Within TASK, H_i near the a-Al2O3/a-SiO2 interface (3.0 Å deep in the amorphous Al2O3 measured from interface #1, number of bonds: 1 to O for charge +1 e, 2 to Al for charge -1 e) (remark: one site in one model; shallow levels aren't counted; its depth differs with its charge) is found to have a stable charge state at the VBM of amorphous Al2O3 of 1 e and a stable defect charge for the Fermi level at the bottom of the conduction band of amorphous Al2O3 of -1 e.